Computed values

## YScO2 [R-3m]
r²SCAN, with independent particles results
extinction coefficient κ of the film at a wavelength of 248 nm: 0.55
248 nm refractive index (RI) of the film: 1.68

## Zn2Ge3O8 [P4332], (100) surface
DFT (r2SCAN) results
remark: may be polar
surface energy σ: 1.76 J/m^2

## Ba2PtZn [R3m]
optB86b-vdW results
V/N: 35.9 Å3/atom

## Ag2AsSe3 [P21/c]
r²SCAN+rVV10 results
V/N: 23.9 Å3/atom

## Zr2Si [I4/mcm]
linear response in r²SCAN results
dimensionless e-ph coupling constant: 0.22

## CoOs3 [Pm-3m]
DFT (r2SCAN) results
B0: 386 GPa

## Mn2Ga3 [P-3m1]
DFT (r2SCAN) results
V/N: 16.0 Å3/atom

## Rb2BaO2 [Pbcn]
DFT (r2SCAN) results
crystal density: 4.41 g/cm3
energy relative to competing phases: 34 meV atom⁻¹
E_coh per atom: 3.55 eV per atom

## Sm8Sb3O8(201) surface [C2/m]
DFT (r2SCAN) results
surface energy σ: 0.91 J/m^2

## Hf4Os5Al(110) surface [P4/mmm]
DFT (r2SCAN) results
work function Φ: 4.69 eV

## alpha-Ta3P(110) surface
DFT (r2SCAN) results
work function Φ: 3.49 eV

## orthorhombic CaHfO3 [Pnma]
r²SCAN+rVV10 results
crystal density: 7.03 g/cm3
energy relative to competing phases: -38 meV atom⁻¹
E_coh per atom: 7.20 eV per atom

## InSiSe3 [R-3], (0001) surface
r²SCAN+rVV10 results
ionisation energy: 6.17 eV

## ZrVO4 [P2/c]
DFT (r2SCAN) results
remark: the magnetic order is undecided
largest atomic magnetic moment: 0.76 μ_B
μ_0M_s: 0.19 T
energy of the lowest non-ferromagnetic order relative to the ferromagnetic state: -1 meV per magnetic atom

## CoH [Fm-3m]
DFT (r2SCAN) results
net spin moment: 0.00 μB/atom

## ordered InTe0.5Se0.5 [R3m], gap: G0W0, wavelength: 589, thickness: 500
an independent-particle absorption spectrum with spin-orbit coupling (r²SCAN, with G0W0's shift) results
theoretical blueshift of the optical absorption onset from the electronic band gap, spin–orbit effects included: 0.08 eV
n(589 nm) with SOC: 3.08
birefringence at 589 nm with SOC: 0.069